α-cristobalite SiO2(101) with 4.9 single silanols per nm², reaction O-MoCl4* + H2 → O-MoHCl3* + HCl (co-reactant's ligand exchange; following O-H* + MoCl5 → O-MoCl4* + HCl; the grafted Mo is bonded to one O of the surface), 1.63 nm² cell
functional: transition-state theory on rev-vdW-DF2//r2SCAN+rVV10
remark: r2SCAN+rVV10 missed its lab check on barriers
log10(rate/s⁻¹) per free site from the gas at 1 Torr, 100 °C: -9.4
log10(rate/s⁻¹) per free site from the gas at 1 Torr, 200 °C: -6.7
log10(rate/s⁻¹) per free site from the gas at 1 Torr, 300 °C: -5.0
log10(rate/s⁻¹) per free site from the gas at 1 Torr, 400 °C: -3.7

(2×1) Si(100) with H on every dimer atom, one each, etch step (*Si)2(*SiH)SiCl + Cl2(g) → (*Si)2SiCl2 + *SiHCl (Cl2 breaking the Si-Si dimer bond), A = 1.18 nm² per surface cell
functional: transition-state theory on RPBE//r2SCAN+rVV10
remark: r2SCAN+rVV10 missed its lab check on barriers; a lower path may exist
log10(rate/s⁻¹) per free site, from the gas at 1 Torr and 25 °C: -8.8
log10(rate/s⁻¹) per free site, from the gas at 1 Torr and 250 °C: -3.8
log10(rate/s⁻¹) per free site, from the gas at 1 Torr and 600 °C: -1.0

H-covered Si(001)-2×1, reaction SiHCl3(g) + H* → SiHCl2* + HCl(g) (exchange with a surface group; the two bonds swap partners) at a surface Ge atom next to Si, 2.36 nm² cell
functional: transition-state theory on rev-vdW-DF2//r2SCAN+rVV10
remark: not checked against measurements
log10(rate/s⁻¹) per free site from the gas at 1 Torr, 400 °C: -8.3
log10(rate/s⁻¹) per free site from the gas at 1 Torr, 600 °C: -5.8
log10(rate/s⁻¹) per free site from the gas at 1 Torr, 800 °C: -4.2
log10(rate/s⁻¹) per free site from the gas at 1 Torr, 1000 °C: -3.1
common logarithm of the rate constant in s⁻¹ for the adsorbed reactant to cross the barrier at 400 °C: 1.0
common logarithm of the rate constant in s⁻¹ for the adsorbed reactant to cross the barrier at 600 °C: 3.7